DFT results

monoclinic Pb₄SeS₂ [C2/m] / LDA (remark: doubtful: it includes the strain energy of another functional's geometry) / energy of mixing ΔE_mix (reference states: Pb₄S₃ and Pb₄Se₃, both in space group R3̄m): 1.784 meV/atom